DFT results

(11-20) face of 4H-SiC, initially bare, after uptake of 11.2 Cl per square nanometre, removal of one surface atom as SiCl4(g), surface unit cell of 1.07 nm² by rev-vdW-DF2//r2SCAN+rVV10 (remark: not checked against measurements; a rebuilt layer, which a real surface needn't reach; an upper bound) → energy required for removal at the least strongly held site found, any ligands being taken from the surface 1.84 eV
initially unpassivated silicon (111), 2×2 adatom model with rest atoms, after adsorbing 10.4 fluorine atoms per nm², removal of one surface atom as SiF3(g), surface unit cell of 1.53 nm² by r2SCAN+rVV10 (remark: not checked against measurements; a rebuilt layer, which a real surface needn't reach; an upper bound) → energy required for removal at the least strongly held site found, any ligands being taken from the surface 3.19 eV
Ge(111), with one Cl on each top Ge atom, after adsorbing 21.7 O per nm², removal of one surface atom as GeO(g), 1.25 nm² cell by rev-vdW-DF2//r2SCAN+rVV10 (remark: not checked against measurements; a rebuilt layer, which a real surface needn't reach; an upper bound) → energy required for removal at the least strongly held site found, any ligands being taken from the surface 6.35 eV
tetragonal SrTiO<sub>3</sub>(001) with a SrO top layer, originally bare, after O-to-F substitution of 9.9 O per nm² at 2 F per replaced O, removal of one surface atom as TiF4(g), surface unit cell of 1.21 nm² by r2SCAN+rVV10 (remark: not checked against measurements; a rebuilt layer, which a real surface needn't reach; an upper bound) → energy required for removal at the least strongly held site found, any ligands being taken from the surface 4.93 eV
diamond(111), with one H on each top C atom, after replacing 9.1 H per nm² by F, removal of one surface atom as CF4(g), 0.88 nm² cell by r2SCAN+rVV10 (remark: not checked against measurements; an upper bound; its electronic state is in doubt) → energy required for removal at the least strongly held site found, any ligands being taken from the surface 8.70 eV
Si<sub>0.5</sub>Ge<sub>0.5</sub>(100)-(2×1) with one H per dimer atom, at an adsorbed HCl amount of 2.4 nm⁻², removal of one surface atom as GeH2(g), surface unit cell of 1.23 nm² by RPBE//r2SCAN+rVV10 (remark: not checked against measurements; a rebuilt layer, which a real surface needn't reach; an upper bound; one random arrangement of the alloy) → energy required for removal at the least strongly held site found, any ligands being taken from the surface 2.05 eV